Computed values

(111) face of bare copper, ordered monolayer of the thiol C2H6S (R-SH → RS* + ½ H2, R = ethyl), areal density 3.64 nm⁻², 1-molecule supercell
functional: rev-vdW-DF2
remark: not checked against measurements; without the metal adatoms that real thiolates bind
ΔE_rxn per molecule (vs uncoated surface + gas, negative if favourable): -1.18 eV
reaction energy per unit area relative to the uncoated surface and gas-phase molecules (negative = favorable): -4.3 eV/nm²

bare Ru(0001), ordered monolayer of the alcohol C12H26O (R-OH → RO* + ½ H2, R = dodecyl), 5.29 molecules per nm², 1 per cell
functional: rev-vdW-DF2
remark: not checked against measurements
ΔE_rxn per molecule (vs uncoated surface + gas, negative if favourable): -1.65 eV
reaction energy per unit area relative to the uncoated surface and gas-phase molecules (negative = favorable): -8.7 eV/nm²
substrate work function before coating: 5.35 eV

bare α-Al₂O₃(0001) slab, ordered monolayer of the alcohol C10H5F17O (R-OH → RO* + H*, R = 1H,1H,2H,2H-perfluorodecyl, H* on a surface anion), areal density 2.04 nm⁻², 2-molecule supercell
functional: optB88-vdW on rev-vdW-DF2 geometries
remark: not checked against measurements; a surface atom has sunk, which raises the work function, and another form may be as low
ΔE_rxn per molecule (vs uncoated surface + gas, negative if favourable): -3.37 eV

(110) face of bare molybdenum, ordered monolayer of the carboxylic acid C13H10O2 (R-COOH → RCOO* + ½ H2, R = biphenyl-4-yl), areal density 4.77 nm⁻², 2-molecule supercell
functional: rev-vdW-DF2
remark: not checked against measurements
ΔE_rxn per molecule (vs uncoated surface + gas, negative if favourable): -2.79 eV
reaction energy per unit area relative to the uncoated surface and gas-phase molecules (negative = favorable): -13.3 eV/nm²
substrate work function before coating: 4.83 eV

bare monoclinic HfO2(001), ordered monolayer of the thiol C18H38S (R-SH → RS* + H*, R = octadecyl, H* on a surface anion), 3.79 molecules per nm², 1 per cell
functional: r²SCAN+rVV10 on rev-vdW-DF2 geometries
remark: not checked against measurements
ΔE_rxn per molecule (vs uncoated surface + gas, negative if favourable): -3.30 eV

bare Cu₂O(111) surface, ordered monolayer of the sulfonic acid C10H5F17O3S (R-SO3H → RSO3* + H*, R = 1H,1H,2H,2H-perfluorodecyl, H* on a surface anion), areal density 2.15 nm⁻², 2-molecule supercell
functional: BEEF-vdW on rev-vdW-DF2 geometries
remark: not checked against measurements; a non-stoichiometric surface may be more stable; includes a rearrangement of the surface
ΔE_rxn per molecule (vs uncoated surface + gas, negative if favourable): -2.59 eV

(110) face of bare tungsten, ordered monolayer of the thiol C11H24S (R-SH → RS* + ½ H2, R = undecyl), areal density 3.54 nm⁻², 1-molecule supercell
functional: optB88-vdW on rev-vdW-DF2 geometries
remark: not checked against measurements
ΔE_rxn per molecule (vs uncoated surface + gas, negative if favourable): -3.61 eV

bare anatase TiO2(101), ordered monolayer of the amine C4H11N (R-NH2 → RNH2*, R = butyl), 2.58 molecules per nm², 1 per cell
functional: rev-vdW-DF2
remark: not checked against measurements
ΔE_rxn per molecule (vs uncoated surface + gas, negative if favourable): -1.49 eV
reaction energy per unit area relative to the uncoated surface and gas-phase molecules (negative = favorable): -3.9 eV/nm²